DFT results

Q: What does PBEsol ΔSCF on r2SCAN+rVV10 geometries give for a surface In atom (bonded to H and 3 As; 0.1 Å below the adsorbate-free surface's top heavy atom) beside the adsorbed product of the step H2 → H* + H* (H2 dissociates at a bond to H) on clean InAs(110) surface (coverage 0.64 per nm²) (remark: its lab check passed, but had no case like this; its calibration, in a metal, may not carry over; the product may have lower forms)?
A: The In 3d5/2 binding energy (referenced to the vacuum level of the adsorbate-free surface, calibrated to one measured line) is 448.80 eV.

Task: estimate the PBEsol ΔSCF on r2SCAN+rVV10 geometries result for a surface In atom (bonded to 5 O, and to N of the adsorbate; 1.5 Å below the adsorbate-free surface's top heavy atom) beside the adsorbed product of the step O-H* + Ta(NMe2)5 → O-Ta(NMe2)4* + HNMe2 on hydroxylated (111) surface of bixbyite-type In₂O₃ with a bridging OH coverage of 3.4 nm⁻² (coverage 0.56 per nm²) (remark: its lab check passed, but had no case like this; its calibration, in a metal, may not carry over; the product may have lower forms).
Answer: In 3d5/2 binding energy (referenced to the vacuum level of the adsorbate-free surface, calibrated to one measured line) 448.27 eV

Task: estimate the HSE06 ΔSCF on r2SCAN+rVV10 geometries result for a surface In atom (bonded to 3 P, and to O of the adsorbate; 0.5 Å below the adsorbate-free surface's top heavy atom; one of 2 alike) beside intact adsorbed MoO2Cl2 on clean InP(110) surface (coverage 0.68 per nm²) (remark: its lab check passed, but had no case like this; its calibration, in a metal, may not carry over).
Answer: In 3d5/2 binding energy (referenced to the vacuum level of the adsorbate-free surface, calibrated to one measured line) 449.25 eV

Q: What does PBEsol ΔSCF on r2SCAN+rVV10 geometries give for a surface In atom (bonded to 3 As, and to Cl of the adsorbate; 0.3 Å below the adsorbate-free surface's top heavy atom) beside reacted HCl (split into Cl (on In) and H (on As)) on bare In0.5Ga0.5As(110) (coverage 0.69 per nm²) (remark: its lab check passed, but had no case like this; the alloy is an ordered stand-in; its calibration, in a metal, may not carry over; other products may be lower)?
A: The In 3d5/2 binding energy (referenced to the vacuum level of the adsorbate-free surface, calibrated to one measured line) is 448.73 eV.